Computed values

When tetragonal B2NP in P-4m2, tetragonal ((001) biaxial strain, ε = -2%) is calculated with B3LYP, the calculated minimum vertical band gap is 2.182 eV.
We ran HISS on CoPdNi2 in P4/mmm (remark: doubtful: it relaxed to a cell whose proportions differ from the given one's by over 8%) and found that its shear sound speed (polycrystalline) is 2.276 km/s and its elastic-constant Debye temperature TD is 322.8 K.
When tetragonal B2AsN in P-4m2, tetragonal is calculated with rev-vdW-DF2, the volume is 9.7 Å3/atom.
When tetragonal CdCuOS in P4/nmm, tetragonal is calculated with GGA-PBEsol, the second-order elastic constant C33 is 58.17 GPa, the second-order elastic constant C44 is 4.69 GPa and the ν (Hill average) is 0.367.
We ran HSE06 hybrid DFT on LiMgLaPd2 in I-4m2 (-0.8% uniaxial strain along [100]) and found that its calculated energy gap is 0.00 eV.
When Hf2RhPt3 in P4mm is calculated with HSE06 hybrid DFT, the min. optical phonon freq. at Γ (imag. as negative) is 63.10 cm⁻¹.
We ran GGA-PBEsol on tetragonal MgPb2S2Se in I4/mmm, tetragonal (under 4 GPa) (remark: doubtful) and found that its lattice contribution to the c-axis thermal conductivity at 300 K is 2.549 W/m-K.
We ran HSE06 hybrid DFT on rhombohedral MgLu2HfO6 in R-3, rhombohedral and found that its formation enthalpy is -3.38 eV atom⁻¹.